a-InGaZnO4 (low density, 5.53 g/cc), O atom (bonded to 1 In, 1 Ga and 1 Zn; 3.53 Å from the defect) at interstitial H (charge -1; as H on metal; nearest metals Zn at 1.7 Å, Zn at 1.9 Å, Zn at 2.1 Å, Ga at 2.7 Å and Zn at 2.7 Å) by r2SCAN (remark: not checked against measurements; a learned potential made the glass; usually not the lowest form at this charge; without the cell's charged background, about 0.2 eV higher per unit of positive charge; with the core hole its sign may differ) -> initial-state ΔBE(O 1s) vs. the O mean in the defect-free film -0.73 eV, initial-state O 1s core-level binding energy shift relative to the same atom in the defect-free structure -0.12 eV